| compound | space group | system | functional | calculated Eg [eV] |
|---|---|---|---|---|
| In4Te3S | Pm | - | GGA-PBEsol | 0.00 |
| Ga2Al3BSb5As | Cm | - | B3LYP | 1.18 |
| cadmium bromide (CdBr2) | R-3m | 2D slab, 3-layer stack | HSE06+D3 | 4.23 |
| MgAg8Sn2 | C2/m | (110) surface, 11.8 Å film | vdW-DF2 | 0.00 |